Computed values

crystal & symmetry & functional & Hill shear modulus [GPa] & VRH Young's modulus [GPa] & C11 [GPa] & C12 [GPa] & C13 [GPa] & C33 [GPa] \\
\hline
trigonal V3MoAl2C2 & No. 156 & PET-OMat-S (machine-learned potential) & 120.0 & 290.9 & 321.5 & 74.45 & 105.3 & 299.6 \\